According to r2SCAN+U, HfV2F8 [C2/m] has a V_zz at the Hf nucleus of 20.9 ×10²¹ V/m², a η_Q(Hf) of 0.11, a Hf quadrupolar coupling magnitude of 1706 MHz, a highest pure quadrupole resonance frequency of hafnium of 365 MHz, a V_zz at the V nucleus of 2.05 ×10²¹ V/m² and a η_Q(V) of 0.35.

At the r²SCAN level, Sn2Rh4Mn [R-3m] shows a V_zz at the Mn nucleus of 0.08 ×10²¹ V/m², a η_Q(Mn) of 0.00, a Mn quadrupolar coupling magnitude of 0.648 MHz, a highest pure quadrupole resonance frequency of manganese of 0.195 MHz, a V_zz at the Sn nucleus of 1.01 ×10²¹ V/m² and a η_Q(Sn) of 0.00.

At the r²SCAN level, Li3YB2O6 [P2_1/c] shows a V_zz at the Y nucleus of -6.32 ×10²¹ V/m² and a η_Q(Y) of 0.82.

At the r²SCAN level, CaSrSi4 [I-4m2] shows a V_zz at the Sr nucleus of -0.63 ×10²¹ V/m², a η_Q(Sr) of 0.00, a Sr quadrupolar coupling magnitude of 4.65 MHz, a highest pure quadrupole resonance frequency of strontium of 0.775 MHz, a V_zz at the Ca nucleus of -0.47 ×10²¹ V/m² and a η_Q(Ca) of 0.00.